First-principles data

* Cu(111) with Ge in a quarter of its top layer: r2SCAN+rVV10 (remark: the added element's arrangement is assumed) ε$_d$ (surface-layer Cu, E$_F$ = 0) -2.83 eV